Computed values

Formula; System; Functional; Remark; Segregation energy from a substitutional site in bulk Mo (negative if bound) [eV]
Nb at the Σ3 (111)[1-10] symmetric tilt grain boundary in bcc Mo; substituting for Mo 2.9 Å from the boundary plane, one solute atom per 0.69 nm²; r2SCAN; this method missed its lab check; 0.09